First-principles data

formula; case; functional; remark; result
the reaction NH2N* → NHN* + H* on Hf/N-terminated HfN(100); -; RPBE//rev-vdW-DF2; "not checked against measurements; the program warned about an electronic state"; reaction energy (each species adsorbed separately) -0.67 eV
CCHCHCHCC(ads) → CCHCHCHC(ads) + C(ads) on Ru(0001); -; optB88-vdW//rev-vdW-DF2; not checked against measurements; reaction energy (each species adsorbed separately) -0.72 eV
*Ti(NH)Br₂ → *TiNBr₂ + *H on the N/Ti-terminated TiN(100) facet; -; rev-vdW-DF2; this method puts whole depositions too far uphill; reaction energy (each species adsorbed separately) 0.74 eV
reaction AlCpCl2* → AlCl2* + (Cp)* on Al-terminated Al3Ti(110); -; r2SCAN+rVV10//rev-vdW-DF2; this method puts whole depositions too far uphill; reaction energy (each species adsorbed separately) 0.30 eV
surface reaction BHCl_ads → BH_ads + Cl_ads on single-crystal Mo(110); -; RPBE//rev-vdW-DF2; not checked against measurements; reaction energy (each species adsorbed separately) -0.65 eV
a-HfO₂ with a surface OH coverage of 6.7 per nm²; reaction O-H* + Ru(C6H6)(chd) → O-Ru(chd)(C6H6·H)* (Ru(C6H6)(chd) = (benzene)(1,3-cyclohexadiene)ruthenium), 1.19 nm² supercell; r2SCAN+rVV10; "not checked against measurements; one patch of a glass that a learned potential made"; reaction energy (from the separated reactants to the adsorbed products, with the surface annealed) -0.29 eV
*CH₂C(O)CHCO + *O → *CHC(O)CHCO + *OH on Co(0001); -; optB88-vdW//rev-vdW-DF2; not checked against measurements; reaction energy (each species adsorbed separately) 0.65 eV
Nb(110) with 0.8 Br per nm² on its terrace; etch step *NbBr4 + *Br → NbBr5(g) (the Nb is an adatom, and takes Br from the terrace), 1.23 nm² cell; RPBE//r2SCAN+rVV10; not checked against measurements; reaction energy (to the separated products) 5.19 eV